First-principles data

Formula & Space group & Method & Remark & Result \\
\hline
cubic Ba$_{3}$GeO$_{5}$ & P$\bar{4}$3m & MS1 & doubtful & hole effective mass (harmonic mean over directions) 1.090 m_0 \\
monoclinic AuCl$_{2}$Cs$_{4}$H & P2/m & GGA-PBEsol & doubtful & hole effective mass (harmonic mean over directions) 3.401 m_0 \\
BaPtH4 & Immm & OFR2 & - & hole effective mass (harmonic mean over directions) 0.597 m_0 \\
trigonal ordered Mg$_{1.5}$Hg$_{0.5}$MnS$_{3}$ & P3m1 & vdW-DF & not the ground state & hole effective mass (harmonic mean over directions) 0.702 m_0; largest local spin magnetic moment μ$_{spin}$ 4.509 μ_B \\
NaBC & P-6m2 & r²SCAN & - & hole effective mass (harmonic mean over directions) 0.363 m_0; arithmetic mean of the Voigt and Reuss shear moduli 117.3 GPa; Hill-averaged Young's modulus 276.8 GPa; c$_{11}$ 507.0 GPa; c$_{12}$ 71.67 GPa \\
rhombohedral Br$_{2}$KLi$_{4}$N & R$\bar{3}$m & DFT-LDA & - & hole effective mass (harmonic mean over directions) 1.012 m_0 \\
orthorhombic AlN$_{3}$W & Ama2 & GGA-PBEsol & doubtful & hole effective mass (harmonic mean over directions) 2.728 m_0 \\
monoclinic AlBeP$_{3}$Si & Cc & HSE & - & hole effective mass (harmonic mean over directions) 0.420 m_0 \\
rhombohedral Cl$_{6}$InLaLiNa & R3 & GGA-PBEsol & - & hole effective mass (harmonic mean over directions) 3.473 m_0; arithmetic mean of the Voigt and Reuss shear moduli 5.37 GPa; Hill-averaged Young's modulus 14.76 GPa; c$_{11}$ 26.33 GPa; c$_{12}$ 17.48 GPa; c$_{13}$ 15.57 GPa \\
triclinic PSSe$_{2}$Zn & P$\bar{1}$ & r²SCAN+D3(BJ) & doubtful & hole effective mass (harmonic mean over directions) 0.661 m_0 \\
LuAlBr6 & C2 & r²SCAN+D3(BJ)-ATM+SOC & doubtful & hole effective mass (harmonic mean over directions) 0.916 m_0 \\
Sc2Te2Se & Cc & OFR2 & - & hole effective mass (harmonic mean over directions) 0.233 m_0; ΔE$_{mix}$ vs. R$\bar{3}$c Sc$_{2}$Se$_{3}$ and R$\bar{3}$c Sc$_{2}$Te$_{3}$ 26.07 meV/atom \\
Ga4PAsSb2 & Amm2 & r²SCAN+D4 & - & hole effective mass (harmonic mean over directions) 0.096 m_0 \\
Cs2Mg2SnTe4 & C2/m & GGA-PBEsol & - & hole effective mass (harmonic mean over directions) 0.789 m_0; arithmetic mean of the Voigt and Reuss shear moduli 12.12 GPa; Hill-averaged Young's modulus 30.46 GPa; Poisson's ratio (Hill) 0.256; isotropic aggregate V$_{P}$ 2.797 km s⁻¹ \\
cubic Sc$_{2}$Se$_{4}$Sn & Fd$\bar{3}$m & r²SCAN & - & hole effective mass (harmonic mean over directions) 0.450 m_0 \\
orthorhombic As$_{5}$Ga$_{4}$In$_{2}$P & Pmm2 & TASK & - & hole effective mass (harmonic mean over directions) 0.163 m_0 \\
orthorhombic BeS$_{3}$Zn$_{2}$ & Imm2 & GGA-PBEsol & - & hole effective mass (harmonic mean over directions) 0.454 m_0; arithmetic mean of the Voigt and Reuss shear moduli 42.45 GPa; Hill-averaged Young's modulus 109.2 GPa; Poisson's ratio (Hill) 0.286; isotropic aggregate V$_{P}$ 6.131 km s⁻¹ \\
CsKP2O4 & C2 & r²SCAN & doubtful & hole effective mass (harmonic mean over directions) 3.889 m_0 \\
AuRhO2 & R-3m & r²SCAN & - & hole effective mass (harmonic mean over directions) 2.180 m_0; arithmetic mean of the Voigt and Reuss shear moduli 50.79 GPa; Hill-averaged Young's modulus 139.8 GPa; c$_{11}$ 251.6 GPa; c$_{12}$ 118.0 GPa; c$_{13}$ 156.6 GPa \\
tetragonal CsLiO$_{2}$Zn & I$\bar{4}$m2 & GGA-PBEsol & doubtful & hole effective mass (harmonic mean over directions) 2.066 m_0 \\
orthorhombic ordered Mg$_{0.75}$Hg$_{0.25}$S & Cmmm & TPSS & doubtful & hole effective mass (harmonic mean over directions) 0.477 m_0 \\
orthorhombic GaN$_{6}$Sc$_{5}$ & Pmmm & GGA-PBEsol & doubtful: the gap is so narrow that the bands may be inverted & hole effective mass (harmonic mean over directions) 0.331 m_0 \\
monoclinic AsBi$_{2}$SbSe$_{2}$Te$_{4}$ & Pm & r²SCAN+D3(BJ) & doubtful & hole effective mass (harmonic mean over directions) 0.240 m_0 \\
monoclinic BaCl$_{2}$HgO$_{2}$Sn & Cm & r²SCAN & doubtful & hole effective mass (harmonic mean over directions) 1.673 m_0 \\